Cd$_{2}$HgSSe$_{2}$(100) surface in Imm2, No. 44, 4.3 Å thin film by r2SCAN => ionization potential 5.8 eV
MgZnO$_{2}$(100) surface in Pmn2$_{1}$, No. 31, 6.6 Å thin film by PBE => ionization potential 5.8 eV
Ga$_{4}$Se$_{3}$S, neutral S vacancy defect in a sheet, 32-atom supercell by HSE06@PBE => ionization potential 5.9 eV
Sb4S3Te3 in Cm, sheet, 1 layer by PBE+D3(BJ) => ionization potential 5.1 eV
Zn$_{2}$SSe(11$\bar{2}$0) surface in R3m, No. 160, 7.9 Å thin film by PBE => ionization potential 5.9 eV
RbGaF$_{4}$, (100) surface slab, thickness: approx. 7 Å, indexing: ordered cell by HSE06@PBE => ionization potential 10.4 eV
Mg$_{2}$AsCl(11$\bar{2}$0) surface in R3m, No. 160, 10.9 Å thin film by HSE06 => ionization potential 4.9 eV
NaLiCl$_{2}$(11$\bar{2}$0) surface in R$\bar{3}$m, No. 166, 11.3 Å thin film by PBE+D3(BJ) => ionization potential 6.5 eV
SrSnO$_{2}$, two-dimensional (2D) nanosheet by r2SCAN (remark: doubtful) => ionization potential 1.1 eV
Bi2Te3 in R-3m, sheet, 1 layer by LDA => ionization potential 5.5 eV [experimental value: Bi2Te3 (R-3m): ionisation energy = 5.3 eV (photoemission threshold)]
WSTe in Cm, No. 8, two-dimensional (2D) nanosheet, number of layers: 1 by r2SCAN+D3(BJ)-ATM (remark: doubtful) => ionization potential 5.4 eV
GaAl4As5 in Imm2, (100) surface, 8.0 Å film by HSE06@PBE => ionization potential 5.7 eV
MoSSe in P6$_{3}$mc, No. 186, two-dimensional (2D) nanosheet, number of layers: 1 by r2SCAN (remark: doubtful) => ionization potential 5.5 eV
SnSi$_{2}$Ge$_{3}$(11$\bar{2}$0) surface in P3m1, No. 156, H-passivated thin film, t = 8.0 Å by r2SCAN => ionization potential 4.7 eV
In$_{2}$Te$_{5}$ in Cmc2$_{1}$, No. 36, two-dimensional (2D) nanosheet, 2-layer-thick film by PBE+D3(BJ) => ionization potential 4.9 eV
MgSiO$_{3}$(001) surface in C2/m, No. 12, 16.5 Å thin film by PBEsol => ionization potential 6.1 eV
W$_{2}$Se$_{3}$S in Cm, No. 8, two-dimensional (2D) nanosheet, number of layers: 1 by PBE+D3(BJ) (remark: doubtful) => ionization potential 5.0 eV
NbN(110) surface in I4$_{1}$md, No. 109, 6.1 Å thin film by BLYP => ionization potential 2.3 eV
Cd$_{2}$PI(11$\bar{2}$0) surface in P3m1, No. 156, 8.7 Å thin film by r2SCAN => ionization potential 5.5 eV
P, substitutional Ge impurity in a sheet, 1 out of 32 by r2SCAN => ionization potential 6.0 eV
NaLiNb2Br12 in Pc, sheet, 2 layers by r2SCAN+rVV10 (remark: doubtful) => ionization potential 6.9 eV
IrPdSi$_{2}$(100) surface in Pmn2$_{1}$, No. 31, 7.0 Å thin film by LDA => ionization potential 4.8 eV
GaAlO$_{3}$(11$\bar{2}$0) surface in R3c, No. 161, 4.9 Å thin film by PBE => ionization potential 6.8 eV
BN, Ge substituting for B in a sheet, 1 out of 16 by PBEsol (remark: doubtful) => ionization potential 5.2 eV